Calculations on MgZnO2 (Cm) with r²SCAN+D3(BJ) (remark: doubtful: it includes the strain energy of another functional's geometry) yield a formation enthalpy of -2.32 eV atom⁻¹.

With PET-OMat-S (machine-learned potential), we obtain for CdSn2S3 (Cmmm) (remark: doubtful: it includes the strain energy of another functional's geometry) a formation enthalpy of -0.42 eV atom⁻¹.

Calculations on Sr3Hg2Sn2 (Immm) with PET-MAD-S 1.6 (machine-learned potential) yield a lowest ω_opt(Γ) (< 0 if imaginary) of 32.00 cm^-1.

Calculations on Ru2NiAl (P4/mmm) with r2SCAN yield a Θ_D (elastic) of 522.0 K.

Calculations on Ga2AlPSe3 (Cm) (at the lattice parameters of Ga2AlAsSe3) with HSE06 yield a calculated lowest direct bandgap of 1.344 eV.

Calculations on Au2AgSn4 (R-3m) with rMS-RPBEl yield a DOS within ~0.2 eV of E_F of 0.396 states/eV per atom.

With r²SCAN+D3(BJ)-ATM, we obtain for InGa3Al2N6 (C222) (-3% (001) biaxial strain) an average high-frequency dielectric constant of 5.218 and a n_avg (long-wavelength limit, mean over directions) of 2.284.

With r2SCAN, we obtain for Fe4CoIn2 (R-3m) a magnetic moment of 1.65 μ_B/atom.

Calculations on SrPbLa2CoTe2O12 (R3) (at the lattice parameters of BaSrLa2CoTe2O12) with r2SCAN yield a CBM effective mass of 4.30 m_e.

With r2SCAN, we obtain for Fe2Sn (P-3m1) a longitudinal wave speed c_L in a polycrystal of 4.495 km s⁻¹, a polycrystalline shear wave velocity of 2.184 km s⁻¹ and a Θ_D (elastic) of 296.2 K.

Calculations on Pd2NiSn (P4/nmm) with HSE06 yield a mean atomic volume of 14.8 Å³ per atom.

Calculations on ZrVS3Se (Pm) (-0.75% uniaxial strain along [010]) with r²SCAN+rVV10 yield a magnetic moment of 0.17 μ_B/atom.